Computed values

monoclinic GeSi3O8 (space group P2/m, No. 10), in the SnSi3O8 lattice by PW91 -> calculated energy gap 2.54 eV
hexagonal MoNbS4 (space group P-6m2, No. 187) by LDA -> volume per atom 17.6 Å³ per atom
hexagonal gallium mononitride, in the AlN lattice by AM05 -> calculated Eg (direct) 2.439 eV [experiment: unstrained GaN (hexagonal, P63mc): band gap = 3.4 eV]
tetragonal Zn3MgO4 (space group I-42m, No. 121), -1.2% isotropic strain within the (001) plane by PET-OMAD-S (machine-learned potential) -> total energy per atom referenced to zero strain 1.133 meV/atom, avg. in-plane stress (+ = tension) -1.289 GPa
hexagonal SnSSe (space group P63mc, No. 186) by PBE+D3(BJ) -> E_form -0.43 eV/atom
K3HI2 (space group P4/mmm) by PBE+D3(BJ) -> E_form -1.12 eV/atom
orthorhombic Mo3WC4 (space group Imm2, No. 44), strained +3% in shear between [001] and [010] by GGA-PBEsol -> average DOS within approximately ±0.2 eV of the Fermi level 0.197 states/eV per atom, total energy per atom referenced to zero strain 8.170 meV/atom, shearing stress 8.540 GPa
orthorhombic In16Pd2Pt5Eu2 (space group Cmmm, No. 65) by PBE+U -> E_form -0.47 eV/atom
tetragonal Li6O2ClBr (space group P4/mmm, No. 123), +1.2% uniaxial deformation along [001] by HSE06@PBE -> calculated Eg (direct) 6.139 eV
gamma-Ge3N4 (space group Fd-3m) by r²SCAN+D3(BJ) (remark: doubtful: it includes the strain energy of another functional's geometry) -> ΔE relative to P63/m 52.06 meV/atom
trigonal In4TeSe2S (space group P3m1, No. 156) by SevenNet-l3i5+D3(BJ) (machine-learned potential) -> bulk modulus K 29 GPa
tetragonal Sr2AlTaO6 (strontium aluminum tantalate) (space group P4/mmm, No. 123), +0.75% isotropic strain within the (110) plane by PET-OMat-S (machine-learned potential) -> volume per atom 12.5 Å³ per atom